DFT results

When the model's 4 O atoms bonded to two Si in the amorphous Al2O3 in a stack of Al2O3-covered Si(001) is calculated with PBEsol on HSE06 geometries (remark: atoms' shifts narrowly missed their lab check; one small model of the interface), the average initial-state binding-energy shift ΔEB of the O 1s level from its mean in the interior of the amorphous Al2O3 is 0.46 eV, the minimum initial-state O 1s core-level shift relative to the mean line inside the amorphous Al2O3 is 0.29 eV and the O 1s ΔBE_max (initial state, vs. a-Al2O3 interior mean) is 0.59 eV.

We ran B2GP-PLYP-D3(BJ)//ωB97X-D3(BJ) on gaseous IrCp(PH3) (name: (cyclopentadienyl)(phosphine)iridium) (remark: not checked against measurements) and found that its vertical ionisation energy (VIE) is 6.35 eV, its first adiabatic ionization energy is 6.12 eV, its vertical electron affinity is 0.83 eV, its adiabatic electron affinity (EA_a) is 1.09 eV and its anion vertical electron detachment energy (VEDE) is 1.33 eV.

We ran r²SCAN on r²SCAN+rVV10 geometries on a C atom (in CH2O; bonded to 2 H and O, and to O of the surface) of reacted HCHO (turned into CH3O2 (with OH from the slab, on Al)) on Al2O3 (amorphous, 7.2 surface OH per nm²) (coverage 0.90 per nm²) (remark: one small patch, and a learned potential made the glass; the surface is metastable, as it has a lower form; other products may be lower) and found that its Bader charge on C in the ground state is 1.10 e, its Bader charge on C in the core-hole state, including the charge of the hole is -0.03 e and its Bader electron gain ΔN of the adsorbate in response to core ionization (overestimates the transferred charge) is 0.59.

We ran DFT (r2SCAN) on molybdenum at the tantalum position in TaN (tantalum nitride) (P-6m2) (rich limits set by the pure elements or spontaneous vacancies, ignoring other compounds) (remark: not checked against measurements) and found that its E_sol(Mo), Ta-rich, μ_Mo = E_bulk(Mo) is 1.52 eV and its E_sol(Mo), N-rich, μ_Mo = E_bulk(Mo) is -1.14 eV.

When gold on a lattice site in Si (charge 0, spin 1/2, about C1 symmetry, nucleus: Si with 3 Si at 2.30 to 2.36 Å and 1 Au at 2.38 Å, 3.95 Å from the atom with the most spin) is calculated with r²SCAN on HSE06 geometries (remark: not the lowest state that a search found; the ground state is unsure), the spin-up minus spin-down electron count in the atom's Voronoi cell is 0.065 electrons.

When a C atom (in C12H29HfN3; bonded to 2 H, N and C; one of 5 alike) of the adsorbed product of the step O-Hf(NEt2)3* + H → O-Hf(NEt2)2(NEtCHMe)* + H2 (earlier: Hf(NEt2)4 binds at O-H and loses NEt2 as HNEt2) on α-cristobalite SiO2(101) surface with 4.9 single silanol groups per nm² (coverage 0.61 per nm²) is calculated with r²SCAN ΔSCF on r²SCAN+rVV10 geometries (remark: its lab check passed, but had no case like this; the product may have lower forms), the carbon 1s ionisation energy referred to the adsorbate-free surface's vacuum level after calibration against a single measured line is 290.72 eV.

When the [Rh(H2O)6]3+ cation in aqueous media (octahedral, singlet) is calculated with B3LYP-D4/C-PCM with no outer waters, the Rh–OH₂ distance is 2.040 angstrom.

When the gas-phase reaction As(CF3)Cl2 → AsCl2 + CF3 is calculated with a collision-limit estimate on CCSD(T)//PBE0-D3(BJ) (remark: not checked against measurements), the log10 of the upper limit to the high-pressure-limit rate constant (s⁻¹) at 200 °C is -6.9, the log10 of the upper limit to the high-pressure-limit rate constant (s⁻¹) at 300 °C is -2.4 and the log10 of the upper limit to the high-pressure-limit rate constant (s⁻¹) at 400 °C is 0.8.

We ran detailed balance with unit sticking on rev-vdW-DF2 on CH3CHCH2 surface species on an MoSi2(112) slab (tetragonal, Si-terminated) (remark: this method missed its lab check on binding energies) and found that its base-10 logarithm of the desorption rate constant in s⁻¹ at 200 °C is 5.1, its base-10 logarithm of the desorption rate constant in s⁻¹ at 300 °C is 7.3 and its base-10 logarithm of the desorption rate constant in s⁻¹ at 400 °C is 8.9.

When the reaction Mo(NMe2)4 → Mo(NMe2)3* + NMe2* (Mo(NMe2)4 = tetrakis(dimethylamido)molybdenum) on bare Ru(0001) (1.01 nm² cell) is calculated with optB88-vdW//r²SCAN+rVV10 (remark: not checked against measurements), the reaction energy with the products still adsorbed, referenced to the separated reactants is -4.52 eV.

We ran PBEsol + defect scattering theory on N substituting for Si in an off-center position in CaSi2 (calcium silicide) (R-3m) (the 6c Si site whose nearest neighbor is Si at 2.38 Å) (remark: not checked against measurements) and found that its average residual resistivity per at.% over crystal directions, dilute limit is 83.4 μΩ cm per at.%.

We ran LC-ωPBE-D3(BJ)/SMD//B3LYP-D4 with no outer waters on the aqueous conversion of [Fe(C2H8NO)2(OH)2(H2O)2]³⁺ (octahedral, sextet, ligand bound by 2 alcohol OH, protonated at amine N ×2 and coordinated alcohol O ×2) to [Fe(C2H7NO)2(H2O)3]³⁺ (octahedral, sextet, ligand bound by 1 alcohol O, 1 alcohol OH and 1 amine N, protonated at amine N and coordinated alcohol O) (balanced by liquid water; ligand, in any protonation state: ethanolamine) (remark: not checked against measurements) and found that its standard free energy change ΔG° at 25 °C is -4.6 kJ/mol.

When antiperovskite La3InC (r2SCAN structure) is calculated with PBEsol + Boltzmann transport with a constant mean free path (remark: the same calculation in r2SCAN missed its lab check), the Hall carrier concentration nH at 295 K (from the magnitude of the mean RH) is 1.81 ×10²² cm⁻³ and the Hall mobility at 295 K normalized to a 1 nm mean free path is 1.34 cm²/Vs.

We ran ωB97M(2)//PBE0-D3(BJ) on the gas-phase reaction TeH(OSiMe3) → Te + SiMe3(OH) (remark: not checked against measurements; the products need a change of spin) and found that its ΔH^‡(298 K), single step is 166.8 kJ/mol.

When an In atom (bonded to 5 O; to 4 O without the defect; 3.03 Å from the defect) at an O vacancy holding two H (charge +2; as one H on metal and a hydroxyl; the missing O was bonded to 2 In and 1 Ga; nearest metals Ga at 1.8 Å, In at 2.1 Å, In at 3.0 Å, Ga at 3.7 Å and Ga at 3.7 Å) in amorphous InGaZnO4 is calculated with HSE06 on r²SCAN geometries (remark: such values missed their lab check, which had only other elements; a learned potential made the glass), the ¹¹⁵In nuclear quadrupole coupling constant (C_Q) is 287 MHz.

We ran transition-state theory on HSE06-D3(BJ)//r²SCAN+rVV10 on the reaction O-H* + Ge2H6 → O-GeH2(GeH3)* + H2 on amorphous Si2N2O surface model with NH2, OH and NH groups at respective areal densities of 1.7, 3.4 and 3.4 nm⁻² (1.18 nm² cell, gas at 10 Pa) (remark: r2SCAN+rVV10 missed its lab check on sticking probabilities; its edge-sharing tetrahedra may be unusually reactive; one patch of a glass that a learned potential made; the slab has a lower form; with estimated vibrations) and found that its log₁₀ of the net reaction rate per surface site (s⁻¹) at 150 °C, side reactions ignored is -15.5, its log₁₀ of the net reaction rate per surface site (s⁻¹) at 250 °C, side reactions ignored is -12.7, its log₁₀ of the net reaction rate per surface site (s⁻¹) at 350 °C, side reactions ignored is -10.8 and its log₁₀ of the net reaction rate per surface site (s⁻¹) at 450 °C, side reactions ignored is -9.3.

We ran DFT (r2SCAN) on an O atom (bonded to 4 Zn at 2.00 to 2.07 Å) in a-GaZnO (Ga:Zn = 1:5) (defect-free, quenched sample 1) (remark: such values missed their lab check; a learned potential made the glass) and found that its ¹⁷O quadrupole coupling constant (C_Q) is -3.89 MHz and its ηQ is 0.41.

When the elementary step cyclo[CH2CH2CHCHCH]* → CpH* + H* over Rh(211) is calculated with rev-vdW-DF2 (remark: this method missed its lab check), the Ea from the adsorbed reactant is 0.20 eV.

We ran PBE0-D3(BJ)//ωB97X-D3(BJ) on dissociative electron attachment to gas-phase ClF3 yielding F⁻ and ClF2 (remark: not checked against measurements) and found that its Eth (thermochemical, 0 K) is -1.33 eV.

We ran CCSD(T)//ωB97X-D3(BJ) on the gas-phase dissociation ZrCl2(NH2)2 → ZrCl(NH2)2 + Cl (remark: not checked against measurements) and found that its bond dissociation energy D_0 is 5.08 eV.

We ran r²SCAN on HSE06 geometries on Li on Ga's site in wurtzite GaN (P63mc) (charge -1, spin 1/2, about C3v symmetry, nucleus: Ga with 4 N at 1.94 to 1.95 Å, 4.37 Å from the atom with the most spin, mean of 6 alike) and found that its e²qQ/h for ⁶⁹Ga is 2.29 MHz and its spin-up minus spin-down electron count in the atom's Voronoi cell is 0.001 electrons.

We ran hybrid DFT (HSE06) on a C vacancy near the interface of SiO2 on 4H-SiC(1-100) (5.6 Å into the 4H-SiC from interface 1, at a site bonded to 4 Si) (remark: one site in one model; not converged with the cell's size; an unsure charge correction; this method missed its lab check) and found that its -3/-4 CTL referenced to the VBM of amorphous SiO2 is 4.79 eV and its thermodynamic transition level (-3/-4), energy below the conduction band minimum of amorphous SiO2 is 2.68 eV.

When the Σ55 (756)[11-2] symmetric tilt grain boundary in fcc Al is calculated with RPBE (remark: not checked against measurements), the ideal work of separation is 1.20 J m⁻².

We ran DFT-PBEsol on the band of the in-plane vibration of H bonded to three Co (the 3rd highest in wavenumber of 4 such; one mode per cell) on Co(0001), with a full layer of H in fcc hollows (0.8 nm² cell) (remark: not checked against measurements) and found that its per-cell infrared absorption intensity for light polarized normal to the surface is 0.0 km/mol.